{"compound": "a-In-Ga-O (cation ratio In:Ga = 1:1)", "system": "Ga atom (bonded to 5 O at 1.86 to 2.08 Å), pristine structure from quench run 8", "method": "LAK on r²SCAN geometries", "remark": "such values missed their lab check; a learned potential made the glass", "quadrupole coupling C_Q of ⁷¹Ga [MHz]": -19.9}
{"compound": "clean m-HfO2(001)", "system": "etch step *HfBr2 + HBr(g) → *HfBr2-Br + H (on 1 O), where Br is shared with Hf (HBr splitting its H-Br bond; once the site has reacted with 2 HBr), lateral cell area of 1.06 nm²", "method": "r²SCAN+rVV10", "remark": "not checked against measurements; other bonds change too; the product isn't quite the equation's; the surface is metastable, as it has a lower form", "reaction energy (from the separated reactants to the product) [eV]": -1.42}
{"compound": "a-Ga-Zn-O (cation ratio Ga:Zn = 1:5)", "system": "O atom (bonded to 2 Ga and 2 Zn; 2.86 Å from the defect) at an O vacancy holding one H (charge -1; as H on metal; the missing O was bonded to 2 Ga and 1 Zn; nearest metals Ga at 1.6 Å, Zn at 2.0 Å, Ga at 2.9 Å, Zn at 3.0 Å and Zn at 3.3 Å)", "method": "r²SCAN", "remark": "such values missed their lab check; a learned potential made the glass; metals trap two of the electrons, and in HSE06 such forms are almost never as stable as charge +1", "quadrupole coupling C_Q of ¹⁷O [MHz]": 4.22, "field-gradient asymmetry η": 0.79}
{"compound": "rhombohedral lanthanum aluminate", "space_group": "R-3c, No. 167", "system": "Co-for-Al substitution, total spin moment of 3 μB in the -1 charge state and 2 μB in the -2 charge state", "method": "DD-r²SCAN", "remark": "a lower electronic state was found; such values missed their lab check", "relaxation energy (charge -1, from the geometry of charge -2) [eV]": 1.00, "Huang Rhys factor (charge -1, from the geometry of charge -2)": 24, "effective phonon energy (charge -1, along the -1/-2 configuration coordinate) [meV]": 34, "relaxation energy (charge -2, from the geometry of charge -1) [eV]": 0.95, "Huang Rhys factor (charge -2, from the geometry of charge -1)": 23, "effective phonon energy (charge -2, along the -1/-2 configuration coordinate) [meV]": 33}